r²SCAN run on LiLa2TaO6 in P21/c finished: energy above the ground-state hull = 3 meV atom⁻¹, crystal binding energy relative to isolated atoms = 6.84 eV per atom, ρ = 7.21 g/cm³, DFT+SOC formation energy = -3.394 eV per atom
r²SCAN run on orthorhombic Mg2GeO4 in Pnma finished: energy above the ground-state hull = 18 meV atom⁻¹, crystal binding energy relative to isolated atoms = 5.22 eV per atom, ρ = 4.04 g/cm³; vs observed: density 4.018 g/cm³ (olivine, 298 K)
r²SCAN run on Cu2InAlSe2S2 in P1 finished: energy above the ground-state hull = 42 meV atom⁻¹, crystal binding energy relative to isolated atoms = 3.82 eV per atom, ρ = 4.78 g/cm³
r²SCAN+rVV10 run on Ag2HgSnSe3S in Cm finished: energy above the ground-state hull = 24 meV atom⁻¹, crystal binding energy relative to isolated atoms = 2.98 eV per atom, ρ = 6.27 g/cm³, DFT+SOC formation energy = -0.268 eV per atom
r²SCAN run on tetragonal MgAg2GeO4 in I-4 finished: energy above the ground-state hull = 42 meV atom⁻¹, crystal binding energy relative to isolated atoms = 4.32 eV per atom, ρ = 5.70 g/cm³
r²SCAN run on wurtz-stannite SnCdLi2S4 finished: energy above the ground-state hull = 0.0 meV atom⁻¹, crystal binding energy relative to isolated atoms = 3.43 eV per atom, ρ = 3.39 g/cm³, DFT+SOC formation energy = -1.013 eV per atom
r²SCAN run on cubic Rh4GaLiO8 in F-43m finished: energy above the ground-state hull = 11 meV atom⁻¹, crystal binding energy relative to isolated atoms = 4.75 eV per atom, ρ = 6.73 g/cm³
r²SCAN+U+rVV10 run on triclinic Sn2CrF6 in P-1 finished: energy above the ground-state hull = 76 meV atom⁻¹, ρ = 4.83 g/cm³, DFT+SOC formation energy = -2.484 eV per atom